{"formula": "clean (010)-oriented NiSi surface (Pnma convention, b shorter than a and c)", "case": "N atom (in C6H18N3Sn; bonded to 2 C and Sn, and to Si of the surface; N-C 1.48 to 1.49 Å, N-Sn 2.39 Å, N-surface Si 1.86 Å) of reacted Sn(NMe2)4 (split into C6H18N3Sn (on Ni and Si) and C2H6N (on Si)), surface coverage 0.44 nm⁻²", "xc": "PBEsol ΔSCF on r2SCAN+rVV10 geometries", "remark": "its lab check passed, but had no case like this; the thin slab distorts; the surface is metastable, as it has a lower form; other products may be lower", "BE(N 1s) relative to the Fermi edge with single-line experimental calibration [eV]": 399.18}
{"formula": "a free-standing (100) film of 6 cation layers cut from polar orthorhombic (Pca21) ZrO2", "case": "polar axis c, 1×2 cell, bare, doped with 2 In for Zr and 1 O vacancy per 51 Å² cell, dopants in the outermost cation layer", "xc": "r2SCAN on r2SCAN+rVV10 geometries", "remark": "not checked against measurements; the doped film is only metastable", "In solution energy with bixbyite In2O3 as the In source and monoclinic ZrO2 as the sink [eV per In]": 0.295, "vacuum-level step change ΔΔE_vac (doped minus undoped, dopant side minus opposite side) [eV]": -0.02}
{"formula": "free-standing (100) slab of polar orthorhombic (Pca21) ZrO2 with 6 cation layers", "case": "polar c direction, nothing adsorbed, each 51 Å² 1×2 cell with 1 O vacancy and 2 Sc in place of Zr, Sc in the top cation plane", "xc": "PBEsol on r2SCAN+rVV10 geometries", "remark": "the same calculation in r2SCAN+rVV10 missed its lab check; the doped film is only metastable; includes a rearrangement of a face with the dopants in the middle", "E_seg (vs. film center, < 0 favorable) [eV per Sc]": -0.545}
{"formula": "the aqueous cleavage of the Cd-Te bond of Cd(OH)(H2O)2-TeH (a cluster model of CdTe) by H3PO4", "case": "3 further explicit waters, etchant at 1 mol/L, a path on which the metal first binds the new group", "xc": "ωB97M-V/SMD//B3LYP-D4", "remark": "this method missed its lab check; a structure keeps a stray imaginary mode; includes the metal's uptake of water; the metal may hold too few waters", "ΔG of the reactant complex vs. separated reactants (25 °C) [kJ mol⁻¹]": -49.2, "ΔG‡(TS1) vs. separated reactants (Cd–O formation, 25 °C) [kJ mol⁻¹]": -40.3, "ΔG(INT) relative to isolated reactants (bond unbroken, new metal-bound group other than H₂O, T = 25 °C) [kJ mol⁻¹]": -60.1, "free energy of the second transition state with respect to the isolated reactants, Cd–O bond making and Cd–Te bond breaking, 25 °C [kJ mol⁻¹]": -8.2, "Gibbs free energy of the product complex relative to the separated reactants at 25 °C [kJ mol⁻¹]": -11.4}
{"formula": "amorphous In-Ga-Zn oxide (In:Ga:Zn = 1:3:6)", "case": "Zn atom (bonded to 5 O; to 4 O without the defect; 3.98 Å from the defect) at interstitial H (charge -1; as a hydroxyl; nearest metals Zn at 2.6 Å, Zn at 2.6 Å, Zn at 2.6 Å, Ga at 2.7 Å and Zn at 2.7 Å)", "xc": "r²SCAN", "remark": "such values missed their lab check; a learned potential made the glass; metals trap two of the electrons, and in HSE06 such forms are almost never as stable as charge +1; includes a lasting rearrangement of the glass; the sign means little, as η is near 1", "electric quadrupole interaction constant C_Q(⁶⁷Zn) [MHz]": -13.5, "EFG tensor asymmetry": 0.99}
{"formula": "decomposition of adsorbed CCHCCCHCHCC to adsorbed CCCHCHCC and adsorbed CHC on the Rh(100) surface", "xc": "rev-vdW-DF2", "remark": "not checked against measurements", "surface reaction energy ΔE, each adsorbate in its own cell [eV]": -0.42}
{"formula": "Si", "case": "substitutional Sb complexed with substitutional Bi, total spin moment of 0 μB in the +2 charge state and 1 μB in the +1 charge state", "xc": "HISS", "remark": "the pair isn't bound at some charges", "offset ΔQ of the potential energy curve minima for charge states +2 and +1 [amu^½ Å]": 1.25, "peak atomic displacement for the +2/+1 charge-state pair [angstrom]": 0.09}
{"formula": "ordered Mg0.75Cd0.25Te", "sg": "#215", "case": "substitutional Ti on the Cd site, atomically ordered alloy, each species in equilibrium with its pure elemental phase", "xc": "rev-vdW-DF2 with HSE06 band edges", "remark": "not checked against measurements", "formation energy with the Fermi level at midgap [eV]": 0.66, "equilibrium charge state for a mid-gap Fermi level [e]": 1}
{"formula": "titanium interfacial diffusion at the coincidence-lattice interface of Cu(111) against N-terminated WC-type TaN(0001)", "case": "4:3 supercell match, relative rotation 30°, with the strain (-0.6% and -0.6%) applied to TaN", "xc": "RPBE", "remark": "the same calculation in r2SCAN missed its lab check; an idealized interface", "ΔE_sub of Ti relative to the most stable Ti state there [eV]": 0.05, "ΔE(Ti_Cu–V_Cu) vs. the lowest-energy Ti configuration there [eV]": 0.00}
{"formula": "ligand exchange [Ti(C2O4)2(OH)2]²⁻ + C2H2O4 → [Ti(C2O4)3]²⁻ + 2 H2O in water", "case": "ligand, in any protonation state: oxalate", "xc": "PBE0-D3(BJ)/SMD//B3LYP-D4 with no outer waters", "remark": "not checked against measurements, and ωB97M-V/SMD's mean absolute error on binding constants is 9.3 log units", "decimal logarithm of the equilibrium constant K at 25 °C": 7.8}
{"formula": "HfSiO4", "sg": "I41/amd", "case": "Sc on Hf's site, charge 0, spin 1/2, about C1 symmetry, nucleus: Hf with 8 O at 2.07 to 2.30 Å, 2.16 Å from the atom with the most spin", "xc": "r2SCAN on HSE06 geometries", "remark": "a lower, rearranged state exists", "integrated spin magnetization in the atom's Voronoi volume [electrons]": -0.011}
{"formula": "reaction Ir(C2H4)2Cp(g) + 11/4 O3(g) → Ir(s) + 3/4 CpH(g) + 2 C2H4(g) + 5/4 CO2(g) + 11/4 O2(g) + 1/4 H2O(g)", "xc": "rev-vdW-DF2", "remark": "this method missed its lab check, putting depositions too far uphill", "ΔEel for the reaction [eV]": -9.38, "ΔrG at 200 °C, pi = 1 bar for every gas [eV]": -11.81, "ΔrG at 300 °C, pi = 1 bar for every gas [eV]": -12.30, "ΔrG at 400 °C, pi = 1 bar for every gas [eV]": -12.78}
{"formula": "tetragonal SrTiO3(001), SrO-ended, hydroxylated and restructured, bearing OH bridged between two Sr as well as lattice OH, with 1.7 HF nm⁻² adsorbed", "case": "removal of one surface atom as SrF2(g), cell area 1.21 nm²", "xc": "HSE06//r2SCAN+rVV10", "remark": "not checked against measurements; an upper bound", "lowest removal energy found among the sites, with any ligands supplied by the surface [eV]": 3.82}
{"formula": "single Co adatom on 3%-biaxially-tensile-strained monolayer WSe2", "xc": "transition-state theory on HSE06//r2SCAN+rVV10 with r2SCAN+rVV10's prefactor", "remark": "the same calculation in r2SCAN+rVV10 missed its lab check on barriers; the adatom is metastable, as it's lower once it enters or rearranges the surface; assumes that the spin changes freely along the path", "jump rate per path along the easiest diffusion direction at 25 °C [s⁻¹]": 4.8e+09, "jump rate per path along the easiest diffusion direction at 100 °C [s⁻¹]": 2.5e+10, "jump rate per path along the easiest diffusion direction at 250 °C [s⁻¹]": 1.7e+11, "jump rate per path along the easiest diffusion direction at 400 °C [s⁻¹]": 4.8e+11}
{"formula": "bare TiN(100)", "case": "surface Ti atom (bonded to 5 N, and to O of the adsorbate; level with the adsorbate-free surface's top heavy atom) beside intact adsorbed WOCl4, coverage 0.86 per nm²", "xc": "RPBE ΔSCF on r2SCAN+rVV10 geometries", "remark": "its lab check passed, but had no case like this", "binding energy offset of the titanium 2p3/2 photoemission peak from the substrate's own peak [eV]": 0.23}
{"formula": "Hf(OiPr)4 adsorbed on Si0.5Ge0.5(100)-(2×1), with one H on each dimer atom", "case": "coverage 0.41 per nm², intact", "xc": "rev-vdW-DF2//r2SCAN+rVV10", "remark": "not checked against measurements; one random arrangement of the alloy; counts from the monomer, though the vapour can be largely dimers; at best metastable, as a reacted form is lower in r2SCAN+rVV10", "electronic adsorption energy ΔE_ads, exothermic negative [eV]": -0.73}
{"formula": "amorphous In-Ga-O with In:Ga = 1:1", "case": "O atom (bonded to 2 In and 1 Ga; 3.68 Å from the defect) at an O vacancy (charge 0; the missing O was bonded to 1 In and 2 Ga; nearest metals In at 1.5 Å, Ga at 1.8 Å, Ga at 2.5 Å, Ga at 3.0 Å and Ga at 3.6 Å)", "xc": "r²SCAN", "remark": "such values missed their lab check; a learned potential made the glass", "¹⁷O quadrupole coupling C_Q (eQV_zz/h) [MHz]": 4.14, "EFG tensor asymmetry": 0.56}
{"formula": "Ni-for-Si substitution at the (112)[1-10] symmetric tilt grain boundary in WSi2 with the C11b structure", "case": "most favorable segregation site, 1 solute per 0.82 nm²", "xc": "r²SCAN", "smallest Ni-Si spacing around the Ni solute [angstrom]": 2.16, "smallest Ni-W spacing around the Ni solute [angstrom]": 2.57, "atoms-in-molecules (AIM) charge of the Ni solute atom [e]": -0.84, "atomic magnetic moment of the Ni solute, Hirshfeld partitioning [Bohr magnetons]": 0.00, "Voronoi volume of the Ni solute [Å^3]": 13.7}
{"formula": "bare RuAl(110) surface", "case": "ordered monolayer of the carboxylic acid C12H24O3 (R-COOH → RCOO* + ½ H2, R = 11-hydroxyundecyl), 3.99 × 10¹⁴ molecules/cm², 1 per cell", "xc": "rev-vdW-DF2", "remark": "this kind of calculation missed its lab check; r2SCAN+rVV10's magnetism here may be an artefact", "molecular layer thickness, taken as the vertical distance from the uncoated surface's top atom to the layer's top atom, H not counted [angstrom]": 13.2}
{"formula": "Al2O3 (amorphous, 7.2 surface OH per nm²)", "case": "C atom (bonded to 3 H and N; one of 4 alike) of intact adsorbed Mo(NtBu)2(NMe2)2, surface coverage 0.45 nm⁻²", "xc": "r2SCAN ΔSCF on r2SCAN+rVV10 geometries", "remark": "not checked against measurements; one small patch, and a learned potential made the glass; the surface is metastable, as it has a lower form; at best metastable, as a reacted form is lower; a bond of the surface opens", "C 1s CLS relative to C bonded to 3 H and one N in free bis(tert-butylimido)bis(dimethylamido)molybdenum [eV]": -0.09, "initial-state part of the C 1s shift (relative to C bonded to 3 H and N in gaseous Mo(NtBu)2(NMe2)2) [eV]": 0.71, "final-state (screening) part of the C 1s shift (relative to C bonded to 3 H and N in gaseous Mo(NtBu)2(NMe2)2) [eV]": -0.80}
{"formula": "ZnO", "case": "vacancy on the O sublattice complexed with substitutional Cu on the Zn site, total spin moment of 1 μB in the +2 charge state and 0 μB in the +1 charge state", "xc": "DD-r2SCAN + one-dimensional multiphonon theory with HSE06 coupling", "remark": "such values missed their lab check badly, and real capture can be far faster", "direct nonradiative multiphonon electron capture cross section at T = 300 K, initial charge state +2 [cm²]": 7.2e-14}
{"formula": "an extra Ta atom in organosilicate glass (SiCOH) with two methyl groups to three Si", "case": "mean over cells' lowest sites", "xc": "PBEsol on r2SCAN geometries", "remark": "not checked against measurements; the glass is a bond-switching model", "(+2/+1) level relative to the valence band maximum [eV]": 1.19, "(+1/0) level relative to the valence band maximum [eV]": 3.25}
{"formula": "β-Si3N4(0001) with 6.0 NH2 and 6.0 NH per nm²", "case": "band of the bend of NH bonded to Ru and Si (the lower in wavenumber of 2 such; one mode per cell) at the reacting site after the step N-H* + RuCp2 → N-Ru(C5H5)* + CpH, 1.5 nm² cell", "xc": "HSE06-D3(BJ)", "remark": "such values missed their lab check in r2SCAN+rVV10; the product may have lower forms; less sure, as it couples to atoms that were held", "vibrational frequency in the harmonic approximation [cm-1]": 735}
{"formula": "Pt", "sg": "Fm-3m", "case": "Nb on Pt's site at the 1/2⟨110⟩ edge dislocation, Burgers vector 1/2⟨110⟩, line along ⟨112⟩, glide plane (111), one defect per 9.6 Å of line", "xc": "r2SCAN on PBEsol geometries", "remark": "this method missed its lab check in other metals", "defect–dislocation binding energy, positive for attraction [eV]": 0.07}